Computed values

## hydroxylated α-cristobalite SiO<sub>2</sub>(101) (single silanols, 4.9 OH/nm²), C atom (in a molecule with no bond to the surface; bonded to H, O and C) of intact adsorbed MeCHO, θ = 0.61 nm⁻²
PBEsol ΔSCF on r2SCAN+rVV10 geometries results
remark: its lab check passed, but had no case like this; at best metastable, as a reacted form is lower; less sure, as electrons probably drifted into a level that the hole pulls down
core-level C 1s binding energy (from the vacuum level of the adsorbate-free surface, calibrated to one measured line): 294.15 eV

## bare (-111) surface of monoclinic ZrO<sub>2</sub>, C atom (bonded to H, 2 C and Ru, and to Zr of the surface) of intact adsorbed Ru(EtCp)2, θ = 0.75 nm⁻²
HSE06 ΔSCF on r2SCAN+rVV10 geometries results
remark: its lab check passed, but had no case like this
core-level C 1s binding energy (from the vacuum level of the adsorbate-free surface, calibrated to one measured line): 289.92 eV

## bare Mo(110), C atom (in C2H5N; bonded to 3 H and N) of the adsorbed product of the step NMe2* → MeN=CH2* + H* (earlier: NMe2 is adsorbed alone), coverage 0.89 per nm²
r2SCAN ΔSCF on r2SCAN+rVV10 geometries results
remark: its lab check passed, but had no case like this; the product may have lower forms
core-level C 1s binding energy (from the Fermi level, calibrated to one measured line): 285.43 eV

## InGaZnO<sub>4</sub> (amorphous, bare surface), C atom (bonded to 3 H and C; one of 2 alike) of intact adsorbed ZnEt2, θ = 0.86 nm⁻²
HSE06 ΔSCF on r2SCAN+rVV10 geometries results
remark: its lab check passed, but had no case like this; one small patch, and a learned potential made the glass; at best metastable, as a reacted form is lower
core-level C 1s binding energy (from the vacuum level of the adsorbate-free surface, calibrated to one measured line): 290.19 eV